rhombohedral LaAgAu<sub>3</sub>In (space group R3m) / GGA-PBEsol (remark: doubtful: the cell and its end members may not have kept one structure) / energy of mixing from LaAg4In and LaAu4In in the F-43m structure: -20.10 meV/atom